Calculated properties

When LaCo4Ga (space group P-6m2) is calculated with r2SCAN, the average La Bader charge is 1.40 e, the average Co Bader charge is -0.31 e and the average Ga Bader charge is -0.17 e. We ran r2SCAN on NdAuSn (space group P63mc) and found that its resistivity–mean free path product along the worst axis is 161 ×10⁻¹⁶ Ω m². When HoMn2 (space group P63/mmc) is calculated with r2SCAN, the net magnetic moment excluding 4f moments is 0.00 μB per formula unit. We ran r2SCAN on ZrTi2Ni2Pd2As4 (space group Pm) and found that its Zr 4d partial density of states at the Fermi level per eV per Zr atom is 0.19, its Ti 3d partial density of states at the Fermi level per eV per Ti atom is 0.39, its Ni 3d partial density of states at the Fermi level per eV per Ni atom is 0.18, its Pd 4d partial density of states at the Fermi level per eV per Pd atom is 0.065, its As 4s partial density of states at the Fermi level per eV per As atom is 0.004 and its As 4p partial density of states at the Fermi level per eV per As atom is 0.070. We ran r2SCAN on Ca2PtGa10 (space group No. 139) and found that its imaginary part of the dielectric constant due to interband transitions at 0.5 eV is 60, its imaginary part of the dielectric constant due to interband transitions at 0.75 eV is 48, its imaginary part of the dielectric constant due to interband transitions at 1 eV is 27, its imaginary part of the dielectric constant due to interband transitions at 1.25 eV is 21, its imaginary part of the dielectric constant due to interband transitions at 1.5 eV is 18 and its imaginary part of the dielectric constant due to interband transitions at 2 eV is 26. When CeIrAl (space group No. 62) is calculated with r2SCAN, the maximum spin moment within an atomic sphere is 0.56 μB. We ran r2SCAN+rVV10 on RbKS (space group No. 62) and found that its average electron effective mass is 0.33 m_0. When Cs2K3TlBr6 (space group No. 12) is calculated with r2SCAN+rVV10, the average QTAIM atomic volume of Cs is 39.3 Å³, the average QTAIM atomic volume of K is 22.4 Å³, the average QTAIM atomic volume of Tl is 35.5 Å³ and the average QTAIM atomic volume of Br is 46.7 Å³. We ran r2SCAN on La2CuN (space group No. 63) and found that its imaginary part of the dielectric constant due to interband transitions at 0.5 eV is 55, its imaginary part of the dielectric constant due to interband transitions at 0.75 eV is 45, its imaginary part of the dielectric constant due to interband transitions at 1 eV is 21, its imaginary part of the dielectric constant due to interband transitions at 1.25 eV is 14, its imaginary part of the dielectric constant due to interband transitions at 1.5 eV is 14 and its imaginary part of the dielectric constant due to interband transitions at 2 eV is 8.5. We ran r2SCAN on SrSn3 (space group No. 166) and found that its abs. cross section per particle volume (small sphere in water, 400–700 nm) is 13 μm²/μm³ and its abs. cross section per particle volume (small sphere in water, 700–1350 nm) is 2.9 μm²/μm³. When Rb4KTl3Cl8 (space group No. 166) is calculated with HSE06, the calculated bandgap is 4.78 eV. We ran r2SCAN+U on V3O2F6 (space group No. 2) and found that its net magnetic moment μ is 0.00 μB/atom. When HoCu3Mn4O12 (space group Im-3) is calculated with r2SCAN+U, the imaginary part of the dielectric constant due to interband transitions at 3 eV is 6.0 and the imaginary part of the dielectric constant due to interband transitions at 5 eV is 6.2. We ran r2SCAN+rVV10 on Sr2RhBiN (space group No. 123) and found that its N quadrupolar coupling constant C_Q (absolute value) is 2.81 MHz and its highest pure quadrupole resonance frequency of nitrogen is 2.11 MHz. When C10H10CaO8S2 (space group P-1) is calculated with r2SCAN+rVV10, the H–O nearest-neighbor distance is 0.97 angstrom, the H–C nearest-neighbor distance is 1.08 angstrom, the d_NN(C–C) is 1.37 angstrom, the O–S nearest-neighbor distance is 1.45 angstrom and the Ca–O nearest-neighbor distance is 2.30 angstrom. We ran r2SCAN+U shifted to the HSE06 gap on FrCoO2 (space group Cmcm) and found that its refractive index along the a axis at 589 nm is 1.66, its RI at 589 nm (along b) is 1.91 and its refractive index along the c axis at 589 nm is 2.04.